DFT results

a-Si0.7Al0.3O1.084N0.51 by r2SCAN+rVV10 (remark: a learned potential made the glass) → high-frequency relative permittivity (ε∞) 2.92, static permittivity εs 6.62
amorphous 50PbO-50ZrO2 (mol%) by r2SCAN+rVV10 (remark: a learned potential made the glass) → volumetric mass density 6.82 g cm⁻³